DFT results

wurtzite aluminium nitride, (S$_{N}$–Li$_{Al}$) defect complex, charge 0, spin 1/2, about Cs symmetry, nucleus: Al with 4 N at 1.89 to 1.90 Å, 1.89 Å from the atom with the most spin; r2SCAN on HSE06 geometries (remark: the isotropic part lacks core polarization); ²⁷Al isotropic hyperfine coupling constant: -24.9 MHz; ²⁷Al dipolar hyperfine coupling b (A$_∥$ = a$_{iso}$ + 2b): 0.47 MHz